First-principles data

CoHf₄ in Ibam; vdW-DF-cx; average DOS within approximately ±0.2 eV of the Fermi level 1.135 states/eV per atom
Al2FeCu2 in I4/mmm; vdW-DF; average DOS within approximately ±0.2 eV of the Fermi level 0.397 states/eV per atom
AlCu₂Rh₂Ti₃ in Pmm2, +2.4% equibiaxial strain in (001); DFT (r2SCAN); average DOS within approximately ±0.2 eV of the Fermi level 0.858 states/eV per atom; energy relative to the unstrained structure 4.309 meV per atom; mean in-plane stress σ∥ (positive = tensile) 2.095 GPa
AlMg₃ in I4/mmm; DFT-PBEsol; average DOS within approximately ±0.2 eV of the Fermi level 0.414 states/eV per atom; average Fermi velocity 10.22 10⁵ m/s